DFT results

GGA-PBEsol run on ordered Mg0.4Cd0.6Se (space group I-4m2), -0.5% isotropic strain within the (001) plane finished: E_strain = 0.182 meV/atom, mean biaxial stress (tension positive) = -0.214 GPa
CHGNet 0.3.0 (machine-learned potential) run on Mg2SeTe (space group P3m1), -1% biaxial strain in the (0001) plane finished: E_strain = 0.634 meV/atom, mean biaxial stress (tension positive) = -0.348 GPa
HISS run on ordered HgSe0.5Te0.5 (space group R3m), +4.5% biaxial strain in (11-20), no Poisson relaxation finished: E_strain = 41.00 meV/atom, mean biaxial stress (tension positive) = 4.131 GPa
BEEF-vdW run on BiSAt (space group P2_1/m), uniaxially strained by +4.5% along [100] finished: E_strain = 1.051 meV/atom, stress along the uniaxial loading direction (positive for tension) = 0.104 GPa
GGA-PBEsol run on MgCd2S3 (space group P3m1), -3% isotropic strain within the (0001) plane finished: E_strain = 12.82 meV/atom, mean biaxial stress (tension positive) = -2.894 GPa
PET-MAD-S 1.6 (machine-learned potential) run on KGaSnS4 (space group I-4), +1.5% biaxial strain in the (001) plane finished: E_strain = 1.690 meV/atom, mean biaxial stress (tension positive) = 0.633 GPa
GAM run on Mg3V2O8 (space group Cmce), -1% biaxial strain in the (001) plane finished: E_strain = 1.606 meV/atom, mean biaxial stress (tension positive) = -2.050 GPa
GFN1-xTB (tight binding) run on 4H-SiC (space group P6_3mc), -1.5% biaxial strain in (11-20), no Poisson relaxation finished: E_strain = 8.339 meV/atom, mean biaxial stress (tension positive) = -8.129 GPa
DFT-LDA run on delafossite AgAlO2 (space group R-3m), +0.5% isotropic strain within the (0001) plane finished: E_strain = 0.477 meV/atom, mean biaxial stress (tension positive) = 1.936 GPa
GFN1-xTB (tight binding) run on Ti6O (space group P-31m), +2% uniaxial strain along [11-20], other dimensions held finished: E_strain = 6.074 meV/atom, stress along the uniaxial loading direction (positive for tension) = 4.583 GPa
Tersoff (force field) run on GeSi5 (space group Imm2), uniaxially strained by -2.25% along [010] finished: E_strain = 4.554 meV/atom, stress along the uniaxial loading direction (positive for tension) = -3.117 GPa
Stillinger-Weber (force field) run on ordered CdS0.4Se0.6 (space group R3m), -1% isotropic strain within the (0001) plane finished: E_strain = 2.062 meV/atom, mean biaxial stress (tension positive) = -1.265 GPa
r²SCAN run on chalcopyrite BeSiN2 (space group I-42d), +1.5% isotropic strain within the (100) plane finished: E_strain = 4.796 meV/atom, mean biaxial stress (tension positive) = 6.298 GPa
r²SCAN run on BaCu2HfS4 (space group I222), uniaxially strained by -2.4% along [100] finished: E_strain = 2.933 meV/atom, stress along the uniaxial loading direction (positive for tension) = -1.612 GPa
PET-MAD-S 1.6+D3(BJ) (machine-learned potential) run on ordered Rb2S0.5Se0.5 (space group P4/mmm), +1% biaxial strain in (001), no Poisson relaxation finished: E_strain = 1.000 meV/atom, mean biaxial stress (tension positive) = 0.388 GPa
PET-MAD-S 1.6 (machine-learned potential) run on Mg2AsP7 (space group P1), -2% biaxial strain in the (001) plane finished: E_strain = 5.665 meV/atom, mean biaxial stress (tension positive) = -2.317 GPa
r²SCAN run on In3BN3P (space group P3m1), +2% isotropic strain within the (11-20) plane finished: E_strain = 10.32 meV/atom, mean biaxial stress (tension positive) = 5.524 GPa
TM run on BeCN2 (space group I-4m2), +1.5% isotropic strain within the (001) plane finished: E_strain = 2.934 meV/atom, mean biaxial stress (tension positive) = 2.895 GPa
MEAM (force field) run on Cr2Mn (space group Cmcm), +1.6% biaxial strain in (010), no Poisson relaxation finished: E_strain = 7.595 meV/atom, mean biaxial stress (tension positive) = 5.971 GPa
GGA-PBEsol run on ordered Sr0.75Ca0.25O (space group Pm-3m), uniaxially strained by -0.5% along [001] finished: E_strain = 0.256 meV/atom, stress along the uniaxial loading direction (positive for tension) = -0.895 GPa
GGA-PBEsol run on 4H hexagonal Ag, uniaxially strained by -2.4% along [11-20] (remark: doubtful) finished: E_strain = 3.035 meV/atom
GGA-PBEsol run on CoNiTe2O2 (space group P4mm), +2.4% biaxial strain in the (001) plane (remark: doubtful) finished: E_strain = 11.33 meV/atom
DFT-LDA run on Ca2HgF6 (space group Immm), +1.2% isotropic strain within the (001) plane finished: E_strain = 1.725 meV/atom, mean biaxial stress (tension positive) = 1.748 GPa
GGA-PBEsol run on CuCdGaS3 (space group Cm), +3% biaxial strain in the (001) plane, other dimensions held finished: E_strain = 17.82 meV/atom, mean biaxial stress (tension positive) = 4.400 GPa